Simulation summary

otherwise H-terminated Si(001)-(2×1), reaction In(CH3)3(g) → In(CH3)2* + CH3* (dissociative adsorption) at the two atoms of one dimer (bare Si and bare Si), 2.36 nm² cell by r2SCAN+rVV10 => d(In–Si) of the new bond in the product 2.59 Å, d(C–Si) of the new bond in the product 1.89 Å